Computed values

DFT (r2SCAN) predicts that Sc on Y's site in YAG (Y3Al5O12) (space group Ia-3d) has a distance from the Sc atom to its nearest neighbour, O (charge +1) of 2.15 Å, a displacement of the Sc atom from the lattice site (charge +1) of 0.32 Å, a distance from the Sc atom to its nearest neighbour, O (charge -1) of 2.29 Å and a displacement of the Sc atom from the lattice site (charge -1) of 0.01 Å. hybrid DFT (HSE06) gives Sc on Be's site in wurtzite BeO (space group P63mc) a distance from the Sc atom to its nearest neighbour, O (charge -2) of 2.00 Å, a displacement of the Sc atom from the lattice site (charge -2) of 0.48 Å, a distance from the Sc atom to its nearest neighbour, O (charge -3) of 1.97 Å, a displacement of the Sc atom from the lattice site (charge -3) of 0.48 Å, a distance from the Sc atom to its nearest neighbour, O (charge -5) of 1.99 Å and a displacement of the Sc atom from the lattice site (charge -5) of 0.36 Å.